{"compound": "gaseous Nb(vinyl)Cl4⁻", "system": "doublet, anion of: tetrachloro(vinyl)niobium", "method": "ωB97X-D3(BJ)", "largest Cl-Nb-Cl angle [degrees]": 178}